{"compound": "trigonal Nb3Cl8", "space_group": "P-3m1", "method": "LDA", "remark": "doubtful", "density of electronic states g(E) within roughly 0.4 eV on either side of the Fermi level [states/eV per atom]": 0.251}
{"compound": "orthorhombic HfSiO4 (010) surface", "space_group": "Cmmm", "system": "thickness t = 6.5 Å", "method": "PBE", "calculated direct band gap [eV]": 2.053}
{"compound": "rhombohedral AlGaNP (11-20) surface", "space_group": "R3m", "system": "thickness t = 7.1 Å", "method": "WC", "valence band maximum below the vacuum level [eV]": 5.4}
{"compound": "orthorhombic PdSi", "method": "PBE", "density of electronic states g(E) within roughly 0.4 eV on either side of the Fermi level [states/eV per atom]": 0.262}
{"compound": "hexagonal Au3Sc", "space_group": "P63/mmc", "method": "RPBE", "density of electronic states g(E) within roughly 0.4 eV on either side of the Fermi level [states/eV per atom]": 0.521}
{"compound": "orthorhombic ordered Hf0.75Zr0.25O2", "space_group": "Pmm2", "system": "silicon dopant on a hafnium site (Si_Hf) (site 2 of 2), 1 out of 6", "method": "MACE-MPA-0 (machine-learned potential)", "ΔE_sub [eV]": 3.0}
{"compound": "orthorhombic AlNaK2AsP", "space_group": "Ima2", "method": "PBEsol", "remark": "doubtful: it includes the strain energy of another functional's geometry", "alloy formation enthalpy from the Ibam parent compounds K2NaAlAs2 and K2NaAlP2 [meV per atom]": 1.051}
{"compound": "orthorhombic Co3FeMn2P3", "space_group": "Amm2", "method": "PET-OMat-S (machine-learned potential)", "K0 [GPa]": 191}
{"compound": "ZnSiCS", "system": "(11-20) thin film, roughly 8 angstroms thick, using the ordered phase's crystallographic axes, outermost sulfur atoms replaced by selenium", "method": "PBE", "CBM depth below vacuum [eV]": 3.9}
{"compound": "hcp Li (0001) surface", "system": "thickness t = 10.2 Å", "method": "PBE", "density of electronic states g(E) within roughly 0.2 eV on either side of the Fermi level [states/eV per atom]": 0.518}
{"compound": "tetragonal SiO2 (100) surface", "space_group": "I41/amd", "system": "thickness t = 5.3 Å", "method": "HSE06@PBE", "CBM depth below vacuum [eV]": 2.2, "measured": "SiO2 (amorphous): electron affinity 0.9 eV (298 K)"}
{"compound": "TiVSi4", "space_group": "Amm2", "system": "(010) surface, 5.2 Å film", "method": "r²SCAN", "density of electronic states g(E) within roughly 0.2 eV on either side of the Fermi level [states/eV per atom]": 0.644}
{"compound": "Co", "system": "(111) film, about 14 Å thick, with Pt for the outermost Co", "method": "LDA (VWN)", "density of electronic states g(E) within roughly 0.2 eV on either side of the Fermi level [states/eV per atom]": 1.093, "electron spin polarization in an energy window around EF [%]": -67.48, "largest atomic spin magnetic moment [μ_B]": 1.807}
{"compound": "rhombohedral Ti2Zr2CN3", "space_group": "R3m", "system": "neutral nitrogen vacancy (V_N) (site 2 of 3), 32-atom supercell", "method": "r²SCAN", "density of electronic states g(E) within roughly 0.4 eV on either side of the Fermi level [states/eV per atom]": 0.348}
{"compound": "monoclinic HfSTe", "space_group": "P21/m", "method": "PBE+D3(BJ)", "a-axis length [Å]": 6.521, "unit-cell parameter b [Å]": 3.746, "lattice parameter c [Å]": 6.468, "ρ [g/cm3]": 7.139, "average nearest-neighbor distance ⟨dNN⟩ [Å]": 2.639, "average distance d_avg from Te to the 3 nearest atoms [Å]": 2.889}
{"compound": "ZrSiO4", "space_group": "I41/amd", "system": "(110) surface, 7.0 Å film", "method": "PBEsol", "CBM depth below vacuum [eV]": 3.6}